Calculated properties

With HISS, we obtain for Zn_Si near the interface of an a-SiO2 layer on a-InGaZnO4 (model #2) (at a depth of 5.7 Å in amorphous SiO2 from interface 2, 4-fold coordinated by O) (remark: one site in one model; involves a charge at which the stack's own anions bond to each other; not converged with the cell's size; the same calculation in HSE06 missed its lab check) a thermodynamic transition level ε(0/-1) relative to the valence band maximum of amorphous InGaZnO4 of 2.62 eV.